DFT results

Crystal	Case	Functional	Remark	IR intensity per cell summed over both in-plane directions [km/mol]
α-cristobalite SiO2(101) with 4.9 single silanols per nm²	band of the skeletal bend at N bonded to two C and Mo (mixed with the skeletal bend at Mo bonded to three N and O; one mode per cell) at the reacting site after the step O-H* + Mo(NtBu)2(NMe2)2 → O-Mo(NtBu)2(NMe2)* + HNMe2, 1.6 nm² cell	PBEsol	not checked against measurements; the product may have lower forms; rough, from few k-points	1.0